Calculated properties

TiWAl6 (space group P4/mmm) | EAM (force field) (remark: doubtful: it relaxed to a cell whose proportions differ from the given one's by over 8%) | lowest zone-centre optic mode frequency (negative when imaginary): 85.05 cm^-1
NaNCO (space group R3m), at 2 GPa | DFT-PBEsol (remark: without LO-TO splitting) | top zone-centre optical mode: 2292 cm^-1